r²SCAN+rVV10//rev-vdW-DF2 run on CH₃CHCHN(CH₃)CH₃ on a NiSi(010) surface terminated by both Ni and Si atoms (indexed with b < a < c) (remark: the same calculation in rev-vdW-DF2 missed its lab check on binding energies) finished: adsorption free energy in the harmonic approximation at 200 °C and 10 Pa = -0.84 eV, adsorption free energy in the harmonic approximation at 300 °C and 10 Pa = -0.52 eV, adsorption free energy in the harmonic approximation at 400 °C and 10 Pa = -0.20 eV
r²SCAN+rVV10 run on orthorhombic (Pca2_1) HfO₂(111) ferroelectric capacitor with Ru(0001) electrodes at zero bias, 6 cation planes thick, hcp Ru strained to fit the film, abrupt single-domain model, polarization counted from cubic fluorite, with 1/2 O removed and 1/2 N added for each outermost cation at its top interface, polarized toward the top interface (remark: the same calculation in HSE06 missed its lab check) finished: Schottky barrier for electrons ΦBn (P away from the contact) = 2.04 eV, electron barrier Φe at the interface with positive bound polarization charge = 1.91 eV, p-type SBH (polarization away from the interface) = 2.90 eV, EF − EV at the interface that the polarisation points towards = 3.02 eV
HSE06 on r²SCAN geometries run on BAs (F-43m), in compression along [110], other stresses relaxed (remark: not checked against measurements; a rough estimate, from a coarse k-mesh) finished: estimated ideal compressive strength σc (stress at the r2SCAN peak strain) = 83.8 GPa
HSE06-D3(BJ)//r²SCAN+rVV10 run on SnF4(001), reaction Sn* + 4 F* + en(g) → Sn vacancy + SnF4(en)(g) (en = ethylenediamine) at a top Sn atom (originally bonded to 6 F), 1.65 nm² cell (remark: not checked against measurements) finished: overall reaction energy per atom removed = 1.78 eV
r²SCAN-D4//rev-vdW-DF2 run on solid Fe(C10H12O)(CO)3 (C10H12O has SMILES CC(=O)C=CC1=CCCC=C1), molecular crystal, space group P21/c, 4 formula units per primitive cell (remark: the same calculation in rev-vdW-DF2 missed its lab check on differences between like compounds) finished: E_sub (no ZPE or thermal corrections) = 110.3 kJ/mol, Δ_subH at 298 K = 104.7 kJ/mol, van der Waals (D4) contribution to the static-lattice sublimation energy = 61.6 kJ/mol
G0W0@ωB97X-D3(BJ)//ωB97X-D3(BJ) run on gaseous LuCl2, name: lutetium dichloride (remark: not checked against measurements) finished: binding energy of occupied level 7, counted from the highest, with levels of like energy grouped = 17.6 eV, binding energy of occupied level 8, counted from the highest, with levels of like energy grouped = 24.0 eV, binding energy of occupied level 9, counted from the highest, with levels of like energy grouped = 24.3 eV, binding energy of occupied level 10, counted from the highest, with levels of like energy grouped = 37.4 eV
rev-vdW-DF2 run on single hydrogen atom substituted into the copper lattice 1.8 Å beneath the (100) face, H sits at the side of the vacancy, whose formation is included (remark: this method missed its lab check on pure metals) finished: energy to substitute H for Cu, with H from ½ H₂(g) and Cu returned to Cu(s) = 0.58 eV, segregation energy ΔE_seg referenced to a like site 5.4 Å beneath the surface (negative values favour this site) = -0.70 eV
HSE06 on r²SCAN geometries run on GaAs (F4̄3m, no. 216), interstitial Zn at the As core of the Lomer edge dislocation, Burgers vector 1/2⟨110⟩, line along ⟨110⟩, glide plane (001), core structure: 5/7 ring, one defect per 16.0 Å of line (remark: the same calculation in r2SCAN missed its lab check in Si; may be much too strong, as the cell's other dislocations add to the shear; the crystal between the cell's cores is strongly sheared) finished: segregation energy to the dislocation with EF at VBM + 0.28 eV, sign chosen so that positive means attraction = 0.48 eV, segregation energy to the dislocation with EF at VBM + 0.69 eV, sign chosen so that positive means attraction = 1.30 eV
DFT-r2SCAN run on yttrium-doped GaAs (F-43m) with a dopant concentration of 6.9×10²⁰ atoms/cm³ (3.12% of the gallium replaced), periodic array of neutral dopants, at the undoped r2SCAN lattice, no spin-orbit coupling (remark: not checked against measurements) finished: EV(doped) − EV(undoped) with the host cores aligned = -0.057 eV, Bloch character retained by the valence band edge = 97 %, proportion of the VBM wavefunction residing on Y = 3.5 %, dopant-induced CB edge shift (host-core reference) = 0.027 eV, Bloch spectral weight of the CB edge = 90 %, CBM weight on Y = 0.1 %
TASK run on N on Si's site with added H near the interface of nitrided SiO2 on Si(001), 7.6 Å into the Si from interface 1 (remark: one site in one model; shallow levels aren't counted; the passivant doesn't stay bonded at the defect) finished: q for all EF within the Si band gap = 0.00 e
DFT-HSE06 run on α-Al₂O₃ (R3̄c, no. 167), nearest-neighbor N(O)–Mg(Al) pair, charge 0, spin 1, about C1 symmetry, nucleus: O with 3 Al at 1.83 to 1.94 Å and 1 Mg at 2.07 Å, 2.7 Å from the atom with the most spin finished: isotropic part of the ¹⁷O hyperfine tensor = -5.96 MHz, A_dip(¹⁷O) (A∥ = A_iso + 2A_dip) = -5.04 MHz, N↑ − N↓ in the atom's Voronoi cell = 0.053 electrons, integrated s spin density inside the atomic PAW sphere = 0.002 electrons, p-projected spin magnetization within the atom's PAW sphere = 0.047 electrons
PBE0-D3(BJ)/SMD//B3LYP-D4 run on hydrolytic cleavage of the silicon–oxygen bond of the SiO₂ model compound SiF₃-OSiH₃ by H2O in an aqueous medium, 2 further explicit waters, in pure water, associative path (remark: this method missed its lab check; the change with temperature is unreliable) finished: log10 of the per-bond transition state theory rate in s⁻¹ at 80 °C in pure H2O = 6.3, log10 of the per-bond transition state theory rate in s⁻¹ at 160 °C in pure H2O = 5.9